TASK run on Co3Zn2Ge2 [R-3m], (0001) face, thickness t = 6.4 Å finished: density of states N(E) averaged over approximately E_F ± 0.2 eV = 0.490 states/eV per atom
LDA run on PtPdSi2 [P2_1/m], (010) face, thickness t = 3.6 Å finished: density of states N(E) averaged over approximately E_F ± 0.2 eV = 0.655 states/eV per atom